Q: What does SevenNet-0 (machine-learned potential) give for RbCsO (F-43m)?
A: The lowest q = 0 optical phonon frequency ν_opt (minus sign if imaginary) is 83.42 1/cm.